Calculated properties

## Sb2Te3, recoiling Te atom, tetradymite structure, PKA bonded to 6 Sb, 140-atom supercell at 0 K, r2SCAN+rVV10 lattice constants, recoil direction [0.61 -1 0.39 -0.08], 37° off the nearest bond direction, impact parameter 1.6 Å to the Te atom 4.0 Å ahead, single trajectory at a PKA energy of 20.6 eV
r2SCAN molecular dynamics results
potential energy over the perfect crystal's (at 78.21 fs): 9.27 eV
potential energy over the perfect crystal's (at 117.59 fs): 10.48 eV
potential energy over the perfect crystal's (at 179.64 fs): 13.41 eV
potential energy over the perfect crystal's (at 262.14 fs): 15.09 eV
potential energy over the perfect crystal's (at 397.14 fs): 14.71 eV
potential energy over the perfect crystal's (at 592.14 fs): 12.36 eV

## MoS2, recoiling S atom, 2H, PKA with 3 Mo neighbours, 150 atoms, T = 0 K, r2SCAN+rVV10 lattice, direction [-1 0.04 0.96 0.42], 4° from the closest bond vector, passing 0.2 Å from the Mo atom 2.4 Å ahead, one run with E_PKA = 24.8 eV
PBEsol on r2SCAN geometries results
remark: not checked against measurements
potential energy over the perfect crystal's (at the trajectory's highest frame): 18.25 eV